## As₂Nb₃P₂Ta [Cm], (001) in-plane biaxial strain of +1%, no out-of-plane cell relaxation
MACE-MPA-0 (machine-learned potential) results
elastic strain energy: 4.332 meV atom⁻¹
average in-plane stress (tensile positive): 4.055 GPa

## STeW, nanosheet
LDA results
theoretical energy gap: 1.31 eV

## AgZn2InS4 [I-42m]
PBEsol results
E_form: -0.61 eV per atom

## CoFe₈Mn₃ [R32], -0.75% [1-100] uniaxial strain
MEAM (force field) results
mean atomic volume: 11.9 Å³/atom